Calculated properties

With LDA, we obtain for trigonal Ti2S3Te [P3m1] ((0001) plane strained biaxially by -1%) a density of states within about 0.2 eV of the Fermi energy of 0.685 states/eV per atom.
Calculations on tetragonal NbWO5 [I4mm] with vdW-DF-cx yield a density of states within about 0.2 eV of the Fermi energy of 0.269 states/eV per atom.
With rev-vdW-DF2, we obtain for hexagonal IrRhPt6 [P-6m2] ((0001) plane strained biaxially by -2.4%) a density of states within about 0.2 eV of the Fermi energy of 1.634 states/eV per atom.
With GGA-PBEsol, we obtain for rhombohedral MnSnSe3 [R3] (uniaxial strain ∥ [0001]: +1%) a density of states within about 0.2 eV of the Fermi energy of 0.409 states/eV per atom, a spin polarization P close to the Fermi level of 9.48 % and a highest spin moment of any atom of 3.903 μ_B.
Calculations on hexagonal Ni2In [P63/mmc] (at 6 GPa) with GGA-PBEsol (remark: doubtful) yield a density of states within about 0.2 eV of the Fermi energy of 0.638 states/eV per atom.
Calculations on monoclinic Rh2NiCu [Cm] (uniaxial strain ∥ [100]: +1.5%) with r²SCAN yield a density of states within about 0.2 eV of the Fermi energy of 1.371 states/eV per atom and an average electron speed at the Fermi level of 2.197 10⁵ m/s.
Calculations on Cu2NiSn [Amm2] (+2.4% uniaxial strain along [010]) with GGA-PBE yield a density of states within about 0.2 eV of the Fermi energy of 0.448 states/eV per atom.
Calculations on orthorhombic CoNi2CuAl4 [Pmmm] (uniaxial [001] strain of +1.5%, laterally clamped) with GGA-PBEsol yield a density of states within about 0.2 eV of the Fermi energy of 0.474 states/eV per atom.